{"formula": "In5Ga2P5As2", "sg": "R3m", "case": "at 1 GPa", "xc": "PBEsol", "volume [Å³ per atom]": 24}
{"formula": "ZrS", "sg": "P-62m", "xc": "r²SCAN", "volumetric mass density [g/cm3]": 5.160, "⟨dNN⟩ [Å]": 2.514, "a-axis length [Å]": 6.337, "c-axis length [Å]": 3.422, "average of the 5 shortest interatomic distances from the S site [Å]": 2.574}
{"formula": "NiNbTe", "sg": "P3m1", "xc": "PBEsol+DMFT", "largest local d moment surviving at long times in the paramagnet [Bohr magnetons]": 0.262, "largest instantaneous d-electron local moment [Bohr magnetons]": 1.803, "quasiparticle mass enhancement": 1.225}
{"formula": "Ca2PbSe3", "sg": "P-3m1", "xc": "PBEsol", "E_f [eV/atom]": -1.5}